Calculated properties

[r2SCAN+rVV10] (NH2 + H)/Si(100)-(2×1) (one pair per dimer, all NH2 on one side of the row), Cl atom (bonded to Zr; one of 4 alike) of intact adsorbed ZrCl4, coverage 0.85 per nm²: r(Cl-Zr) = 2.38 Å, height above the topmost non-hydrogen atom of the adsorbate-free surface = 3.0 Å
[r²SCAN] junction with 7 monolayers of bcc Ta(110) between two fcc Cu(111) electrodes, listed from the bottom up, matched at 14:10:14 surface cells, strained by up to 2.1%, each crystal's close-packed rows turned from the last one's by 9° then 9°, the two leads aligned (remark: an idealized interface): d_interlayer (Ta/top Cu) = 2.32 Å, shortest interatomic distance between the Ta layer and the Cu above it = 2.53 Å